DFT results

Q: What does PBE0-D3(BJ)//ωB97X-D3(BJ) give for the gas-phase dissociative ionization e⁻ + nPrOH → nPr⁺ (rearranged) + OH + 2 e⁻ (parent molecule: 1-propanol)?
A: The thermochemical onset at 0 K is 11.05 eV.

Task: estimate the r2SCAN+rVV10//rev-vdW-DF2 result for the BH₂OC(CF₃)(CHC(CF₃)(O)) adsorbate on Ru(0001) (remark: the same calculation in rev-vdW-DF2 missed its lab check).
Answer: ΔE_ads (negative for stable adsorption) -3.92 eV and formation energy relative to BH₃(g), H₂O(g), CH₄(g), HF(g) and H₂(g) 5.06 eV

Task: estimate the DD-r2SCAN result for a C-for-Si substitution complexed with a H interstitial defect in β-Si₃N₄ (μ_tot(q = -2) = 1 μB, μ_tot(q = -3) = 0 μB, q = -3 in a metastable atomic configuration) (remark: it has rearranged away from the named sites; one charge is never the lowest (negative U)).
Answer: configuration-coordinate difference ΔQ between the q = -2 and q = -3 equilibrium geometries 2.21 amu^½ Å and largest atomic displacement between the -2 and -3 charge states 0.32 Å

Task: estimate the HSE06 ΔSCF on r2SCAN+rVV10 geometries result for an O atom (in C3H8AlO2; bonded to C and Al; accepting an H bond from O) of the adsorbed product of the step O-AlMe(OiPr)* + H2O → O-Al(OH)(OiPr)* + CH4 (earlier: AlMe2(OiPr) monomer binds at O-H and loses Me as CH4) on hydroxylated α-Al₂O₃(0001) (15.3 bridging OH/nm²) (surface coverage 0.73 nm⁻²) (remark: its lab check passed, but had no case like this; the product may have lower forms).
Answer: binding energy E_b of the oxygen 1s level with respect to the vacuum level of the surface without adsorbates (calibrated to one measured line) 534.83 eV and O 1s core-level shift with respect to the substrate line 0.67 eV

Q: What does DFT (r2SCAN) give for a Ga atom (bonded to 4 O; 2.94 Å from the defect) at interstitial H (charge -1; as a hydroxyl; nearest metals Ga at 2.4 Å, Ga at 2.5 Å, Ga at 2.5 Å, Ga at 2.6 Å and Ga at 2.9 Å) in non-crystalline Ga₂O₃ (remark: such values missed their lab check; a learned potential made the glass; metals trap two of the electrons, and in HSE06 such forms are almost never as stable as charge +1)?
A: The ⁷¹Ga NMR quadrupolar coupling parameter C_Q is -14.8 MHz and the quadrupole asymmetry parameter η is 0.06.

Q: What does hybrid DFT (HSE06) give for O vacancy with added Cl near the amorphous SiO₂/amorphous InGaZnO₄ interface (model 2) (distance from interface 1 into the amorphous SiO₂: 5.7 Å) (remark: one site in one model; not checked against measurements)?
A: The reaction energy of passivation with Cl₂ as the atomic reservoir, E_F at midgap of amorphous InGaZnO₄ (negative if exothermic) is -1.24 eV and the E_reaction (passivation by HCl, −1/2 H₂) at E_F = E_midgap of a-InGaZnO₄, negative for exothermic is -0.26 eV.

Q: What does ωB97M-V//r2SCAN+rVV10 give for the reaction [C7H17NO2Si]H* + Ru(EtCp)2 → [C7H17NO2Si]Ru(EtCp)* + EtCpH (Ru(EtCp)2 = bis(ethylcyclopentadienyl)ruthenium) at a full inhibitor layer of (3-aminopropyl)triethoxysilane (bound by APTES + H* → SiC7H18NO2* + C2H6O; 1.4 per nm²), less one molecule per cell, on amorphous SiO2 with 4.1 OH per nm² (1.45 nm² cell) (remark: not checked against measurements; one patch of a glass that a learned potential made; other bonds change too; the slab has a lower form)?
A: The ΔE_rxn (separated reactants → adsorbed products) is 0.65 eV.

Task: estimate the hybrid DFT (HSE06) result for a P interstitial defect in zeta-Nb₂O₅ (using elemental reference phases for the atomic chemical potentials) (remark: a lower state may be missing; an unsure finite-size correction; not checked against measurements).
Answer: energy of defect formation with the Fermi level at the gap centre -4.41 eV, lowest-formation-energy charge state at midgap 5 e and formation energy E_f of the defect with charge +5 for a Fermi level at the top of the valence band -14.84 eV

Q: What does r2SCAN+rVV10 give for a free-standing (100) film of 8 cation layers cut from tetragonal (P42/nmc) HfO2 (indexed on a 3.6 × 3.6 × 5.2 Å cell, with 3 × (O added as a peroxide) on each face per 37 Å² cell) (remark: not checked against measurements; it may have no barrier to the lower form; only metastable; the k-mesh can miss a band edge)?
A: The ionisation potential referenced to the higher of the two faces' vacuum levels is 7.63 eV, the ionisation energy on the lower-vacuum-level side is 7.23 eV, the higher-vacuum-level-side electron affinity is 4.47 eV, the electron affinity (E_vac − E_C), lower-E_vac surface is 4.07 eV and the computed VBM–CBM gap (counting any surface states) is 3.17 eV.

Q: What does DFT (r2SCAN) give for H interstitial in amorphous In-Zn-O (In:Zn = 1:2) (mean over sites, Fermi level at the conduction band minimum, against ½H₂) (remark: a learned potential made the glass; not checked against measurements)?
A: The defect formation energy E^f[X^q] for q = +1 is -1.13 eV.

Q: What does RPBE//rev-vdW-DF2 give for the balanced reaction Mo(C₆H₆)₂(g) + 6 N₂H₄(g) ⟶ Mo(s) + 12 H₂(g) + 12 HCN(g) (remark: this method missed its lab check, putting depositions too far uphill)?
A: The E_elec(products) − E_elec(reactants) is 10.48 eV, the ΔG_rxn (200 °C, each gas at 1 bar) is -4.66 eV, the ΔG_rxn (300 °C, each gas at 1 bar) is -7.11 eV and the ΔG_rxn (400 °C, each gas at 1 bar) is -9.59 eV.

Task: estimate the detailed balance with unit sticking on r2SCAN+rVV10//rev-vdW-DF2 result for atomic Br adsorbed on Mo/N-terminated β-Mo2N(001) (remark: the same calculation in rev-vdW-DF2 missed its lab check on binding energies).
Answer: log10(k_des/s⁻¹) at 200 °C -30.0, log10(k_des/s⁻¹) at 300 °C -22.3 and log10(k_des/s⁻¹) at 400 °C -17.0

Q: What does PBE0-D3(BJ) give for the gas-phase reaction BiMe2(tBu) → BiMe2 + tBu?
A: The length of the Bi-C bond to the dissociating ligand before dissociation is 2.299 Å, the summed Wiberg-Mayer bond order to the departing ligand is 0.86, the relaxed force constant of the bond that breaks is 154 N/m, the Q_Bader(L), L = leaving ligand, reactant geometry is -0.27 e and the D_e (frozen fragment geometries) is 219 kJ mol⁻¹.

Q: What does HSE06 on r2SCAN geometries give for a metal with a share of the trapped electrons at an O vacancy holding one H (charge -1; with two electrons trapped on metals) in a-InGaZnO (In:Ga:Zn = 5:1:6) (remark: such values missed their lab check, which had only other elements; a learned potential made the glass; most sites may ionize in a larger cell; some sites aren't minima in HSE06; some sites include a lasting rearrangement of the glass; most sites are probably less stable than at charge +1)?
A: The site-averaged magnitude of C_Q for ¹¹⁵In (14 sites with In in that position) is 265 MHz, the ¹¹⁵In nuclear quadrupole coupling constant C_Q (absolute value, minimum over 14 indium sites) is 94 MHz, the upper end of the range of ¹¹⁵In C_Q magnitudes at 14 indium sites is 392 MHz, the 1σ scatter of absolute ¹¹⁵In C_Q values over 14 sites occupied by In is 88 MHz, the mean magnitude of the ¹¹⁵In quadrupolar coupling constant C_Q over the 4 sites coordinated by 3 O is 319 MHz and the size of the quadrupole coupling C_Q of ¹¹⁵In (mean over the 4 sites where it's bonded to 3 O and 1 H) is 317 MHz.

Task: estimate the BEEF-vdW on rev-vdW-DF2 geometries result for an ordered monolayer of the thiol C4H10S (R-SH → RS* + H*, R = butyl, H* on a surface anion) on bare rutile SnO2(110) (2-molecule cell, 4.66 molecules/nm²) (remark: this kind of calculation missed its lab check; sensitive to the slab's thickness; such changes were mostly too negative; the slab's gap closes, so charge may pass between its sides).
Answer: surface-dipole contribution to the work function change on coating (vacuum-level step, no band bending) -2.37 eV

Q: What does r2SCAN with HSE06 band edges give for interstitial Cr in ScAl7N8 (Cm) (an ordered alloy) (remark: a lower state may be missing; less sure for a partly filled d or f shell; the host's gap may be too narrow)?
A: The charge-state transition level (+/0) referenced to the VBM is 4.20 eV and the charge-state transition level (+/0) under the CBM is 1.15 eV.

Q: What does r2SCAN+rVV10 give for a free-standing ZrO₂ slab (parent phase: polar orthorhombic Pca21, orientation: (111), cation layers: 8) (c as the polar axis, 4 O removed from each side per 46 Å² cell, 2 F added for every O removed) (remark: not checked against measurements)?
A: The relative change in interlayer spacing from the bulk value for cation layers 1 and 2 (layer 1 at the positive face of the polarisation) is 6.7 %, the relative change in interlayer spacing from the bulk value for cation layers 2 and 3 (layer 1 at the positive face of the polarisation) is 0.2 %, the relative change in interlayer spacing from the bulk value for cation layers 3 and 4 (layer 1 at the positive face of the polarisation) is 0.6 %, the relative change in interlayer spacing from the bulk value for cation layers 4 and 5 (layer 1 at the positive face of the polarisation) is 0.8 %, the relative change in interlayer spacing from the bulk value for cation layers 5 and 6 (layer 1 at the positive face of the polarisation) is 0.7 % and the relative change in interlayer spacing from the bulk value for cation layers 6 and 7 (layer 1 at the positive face of the polarisation) is 0.7 %.

Task: estimate the r2SCAN+rVV10//rev-vdW-DF2 result for the CF₄/Rh(111) adsorption system (remark: the same calculation in rev-vdW-DF2 missed its lab check on binding energies; the slab's lower magnetic state isn't used).
Answer: free energy of adsorption with harmonic vibrational contributions at 200 °C and 10 Pa 0.80 eV, free energy of adsorption with harmonic vibrational contributions at 300 °C and 10 Pa 1.00 eV and free energy of adsorption with harmonic vibrational contributions at 400 °C and 10 Pa 1.20 eV

Task: estimate the r2SCAN + a Boltzmann size-effect model result for hcp Zn (P63/mmc) ((10-10) top surface, current along [-12-10], single crystal with fully diffuse surfaces) (remark: not checked against measurements).
Answer: electrical resistivity at T = 295 K for a square cross-section interconnect line with 5 nm width 20.0 uOhm cm, electrical resistivity at T = 295 K for a square cross-section interconnect line with 10 nm width 13.8 uOhm cm and electrical resistivity at T = 295 K for a square cross-section interconnect line with 20 nm width 10.5 uOhm cm

Task: estimate the ωB97X-D3(BJ) result for the transition state of the gas-phase ligand exchange Rh(CH2CHCHCH2)Cp + AlCl3 → Rh(CH2CHCHCH2)Cl + AlCpCl2 (S = 0 pathway, step 1 of 2).
Answer: Rh–C separation for the bond that undergoes scission in the reaction 2.20 Å, Rh-C Mayer bond order (bond broken by the reaction) 1.20, Al–Cl separation for the bond that undergoes scission in the reaction 2.15 Å, Al-Cl Mayer bond order (bond broken by the reaction) 0.94, Rh-Cl internuclear distance for the bond formed in going from reactants to products 2.89 Å and Mayer bond order of the Rh–Cl bond formed in the reaction 0.21

Q: What does hybrid DFT (HSE06) give for vacancy-compensated 12.5 cation% Y-doped HfO₂ in the polar Pca21 structure (3.12% of O sites vacant, layer-by-layer dopant filling of adjoining cation planes stacked along a) (0 GPa, relaxed Hf₂₈Y₄O₆₂ supercell, single domain, 1-axis on the long axis, 3-axis on the polarization vector as defined from cubic fluorite) (remark: not checked against measurements)?
A: The elastic constant C44 is 78 GPa, the elastic constant C55 is 69 GPa and the elastic constant C66 is 100 GPa.

Q: What does a collision-limit estimate on ωB97M(2)//PBE0-D3(BJ) give for the gas-phase reaction ZrCl4(OMe2) → ZrCl4 + Me2O (remark: not checked against measurements)?
A: The log10 of the upper limit to the high-pressure-limit rate constant (s⁻¹) at 200 °C is 9.4, the log10 of the upper limit to the high-pressure-limit rate constant (s⁻¹) at 300 °C is 10.8 and the log10 of the upper limit to the high-pressure-limit rate constant (s⁻¹) at 400 °C is 11.8.

Q: What does optB88-vdW//rev-vdW-DF2 give for an adlayer of IrCp on Ir(111) (1.03 nm² cell) (remark: not checked against measurements)?
A: The adsorbate formation energy averaged over the layer, 1.0 nm⁻², with chemical potentials set by Ir(s), CH₄(g) and H₂(g) is 4.88 eV, the adsorbate formation energy averaged over the layer, 1.9 nm⁻², with chemical potentials set by Ir(s), CH₄(g) and H₂(g) is 5.05 eV, the adsorbate formation energy averaged over the layer, 2.9 nm⁻², with chemical potentials set by Ir(s), CH₄(g) and H₂(g) is 5.11 eV and the adsorbate formation energy averaged over the layer, 3.9 nm⁻², with chemical potentials set by Ir(s), CH₄(g) and H₂(g) is 5.25 eV.

Q: What does DFT (r2SCAN) give for an O atom (bonded to 1 In, 1 Ga and 1 Zn; 3.32 Å from the defect) at an O vacancy (charge 0; the missing O was bonded to 3 In and 1 Zn; nearest metals In at 1.5 Å, In at 2.0 Å, Zn at 2.8 Å, In at 2.8 Å and In at 3.3 Å) in InGaZnO₄ in a low-density amorphous state at 5.24 g/cm³ (remark: such values missed their lab check; a learned potential made the glass)?
A: The ¹⁷O quadrupole coupling C_Q (eQV_zz/h) is 5.37 MHz and the quadrupole asymmetry parameter η is 0.31.

Q: What does CCSD(T)//PBE0-D3(BJ) give for the gas-phase reaction Pb(OtBu)2 → Pb(OH)(OtBu) + Me2C=CH2 (remark: not checked against measurements)?
A: The ΔrH(298 K) is 60.8 kJ mol⁻¹.

Task: estimate the r2SCAN+rVV10 result for an anatase TiO₂ supercell of 8 formula units with 1 Ti replaced by La and 1 Li added interstitially (minimum-energy configuration among those examined, symmetry P1, at zero applied stress, ideal anatase axes ordered a ≤ b) (remark: not checked against measurements).
Answer: a 3.801 Å, b 3.891 Å, lattice parameter c 10.228 Å, V/f.u. 37.81 Å³ and largest absolute difference between a cell angle and 90° 0.4 deg

Task: estimate the PBEsol ΔSCF on r2SCAN+rVV10 geometries result for an F atom (bonded to Ta, and to Ru of the surface; one of 2 alike) of intact adsorbed TaF5 on clean RuAl(110) (surface coverage 1.00 nm⁻²) (remark: its lab check passed, but had no case like this).
Answer: BE(F 1s) relative to the Fermi edge with single-line experimental calibration 684.40 eV

Q: What does RPBE//r2SCAN+rVV10 give for a neutral Al atom on Si's site in chlorine-passivated silicon (001) surface with 2×1 periodicity (A = 2.36 nm² per surface cell) (remark: r2SCAN+rVV10 missed its lab check)?
A: The surface-layer segregation energy, referenced to the ninth layer, negative if favourable is -0.75 eV, the energy of the atom in the second layer relative to the ninth layer is -0.03 eV, the segregation energy from the ninth to the third atomic layer (between the dimer rows), negative if favourable is -0.25 eV, the E_seg(9→3), site below a dimer row, negative = favourable is 0.07 eV, the segregation energy to the 4th atomic layer from the 9th, between the dimer rows (negative = energetically favored) is -0.16 eV and the E_seg, 9th → 4th layer, under a dimer row (negative if favorable) is 0.08 eV.

Task: estimate the PBE0-D3(BJ) result for gaseous Al(iPrCp)3.
Answer: permanent dipole moment 0.60 D, HOMO energy, E_HOMO -5.99 eV, computed HOMO/LUMO gap, ΔE_H-L 5.43 eV, ZPE 1323.3 kJ mol⁻¹, S⦵(298 K) 733 J/(mol K) and harmonic IR peak position of the most intense band 824 cm⁻¹

Q: What does rev-vdW-DF2 give for the band of the in-plane vibration of H bonded to three Cu (2 modes per cell) at the reacting site after the step EtSH → SEt* + H* (EtSH dissociates at a bond to H) on pristine Cu(111) (in-plane cell area of 0.9 nm²) (remark: not checked against measurements; the product may have lower forms)?
A: The per-cell infrared absorption intensity for light polarized normal to the surface is 0.2 km/mol.

Task: estimate the DFT (PBEsol) result for the Σ19 (532)[-111] symmetric tilt grain boundary in CsCl-type RhAl (remark: not checked against measurements).
Answer: interfacial work of separation 3.41 J/m^2

Q: What does PBEsol ΔSCF on HSE06 geometries give for an O atom (bonded to 1 H at 0.98 Å and 2 Al at 1.76 to 1.92 Å; bonded to the added H; 5.6 Å into the amorphous Al2O3 from the interface) at interstitial H (charge +1; 5.1 Å into the amorphous Al2O3 from the interface) in a stack of a-Al₂O₃ on a-SiO₂ (remark: atoms' shifts narrowly missed their lab check; one small model of the interface; includes a wider rearrangement of the stack)?
A: The ΔBE(O 1s) vs. the interior mean of defect-free amorphous Al₂O₃ is 1.29 eV, the oxygen 1s chemical shift excluding final-state screening, referred to the average photoemission line inside the amorphous Al₂O₃ film without the defect is 1.07 eV and the final-state contribution to the O 1s core-level shift relative to the mean line inside defect-free amorphous Al₂O₃ is 0.22 eV.